First-principles data

When GdBi2O4Cl in P4/mmm (-3% biaxial strain in the (001) plane, other dimensions held) is calculated with HSE (remark: without LO-TO splitting), the top zone-centre optical mode is 583 cm^-1. When Sr2In6Si in P-3m1 is calculated with MACE-MPA-0 (machine-learned potential) (remark: without LO-TO splitting), the top zone-centre optical mode is 186 cm^-1.